Calculations on a (001)-oriented Mo$_3$Fe$_2$AgO$_{12}$ surface (P$\bar{1}$) with r2SCAN+U yield an anion-site hydrogen adsorption energy ΔE$_{ads}$ of -0.33 eV.
With r²SCAN, we obtain for a (100)-oriented Mo$_3$Bi$_{10}$O$_{24}$ surface (C2) an anion-site hydrogen adsorption energy ΔE$_{ads}$ of -0.12 eV.
Calculations on a (100)-oriented Mn$_3$Cd$_2$O$_8$ surface (C2/m) with r2SCAN+U yield an anion-site hydrogen adsorption energy ΔE$_{ads}$ of -0.58 eV.
With r2SCAN+U, we obtain for a (2$\bar{1}$$\bar{1}$3)-oriented Ti$_2$MnMgO$_6$ surface (R3) an anion-site hydrogen adsorption energy ΔE$_{ads}$ of 0.17 eV.
Calculations on the (100) surface of Mg3NiO4 (Pm-3m) with r2SCAN+U yield an anion-site hydrogen adsorption energy ΔE$_{ads}$ of 1.15 eV.
Calculations on a (121)-oriented perovskite CrScO$_3$ surface with r2SCAN+U yield an anion-site hydrogen adsorption energy ΔE$_{ads}$ of -0.70 eV.
With r²SCAN, we obtain for a (10$\bar{1}$1)-oriented Ru$_3$SnBa$_4$O$_{12}$ surface (R$\bar{3}$m) an anion-site hydrogen adsorption energy ΔE$_{ads}$ of -0.88 eV.
Calculations on a (012)-oriented Ta$_6$BaO$_{16}$ surface (Amm2) (on: anion) with r²SCAN yield an anion-site hydrogen adsorption energy ΔE$_{ads}$ of -0.22 eV.
With r²SCAN, we obtain for a (100)-oriented tetragonal VLaO$_4$ surface (I4$_1$/amd) an anion-site hydrogen adsorption energy ΔE$_{ads}$ of 0.30 eV.
Calculations on the (101) surface of schiavinatoite (NbBO$_4$) with r²SCAN yield an anion-site hydrogen adsorption energy ΔE$_{ads}$ of 0.27 eV.
Calculations on the (112) surface of Ti2VO4 (C2/m) (on: anion) with r2SCAN+U yield an anion-site hydrogen adsorption energy ΔE$_{ads}$ of 1.26 eV.
With r²SCAN, we obtain for the (211) surface of Lu2Mn2O7 (Fd-3m) an anion-site hydrogen adsorption energy ΔE$_{ads}$ of -2.45 eV.
With r²SCAN, we obtain for a (110)-oriented trirutile WCr$_2$O$_6$ surface (on: anion) an anion-site hydrogen adsorption energy ΔE$_{ads}$ of -0.43 eV.
With r2SCAN+U, we obtain for the (10-1) surface of Ga2V4O9 (C2/c) an anion-site hydrogen adsorption energy ΔE$_{ads}$ of -0.07 eV.
With r2SCAN+U, we obtain for a (110)-oriented MnTe$_2$O$_5$ surface (P4$_2$/nbc) an anion-site hydrogen adsorption energy ΔE$_{ads}$ of -0.04 eV.
With r²SCAN, we obtain for a (10$\bar{1}$0)-oriented MgNa$_6$O$_4$ surface (P6$_3$mc) an anion-site hydrogen adsorption energy ΔE$_{ads}$ of -0.14 eV.
Calculations on the (001) surface of Ca2CrSbO6 (P21/c) with r2SCAN+U yield an anion-site hydrogen adsorption energy ΔE$_{ads}$ of -1.01 eV.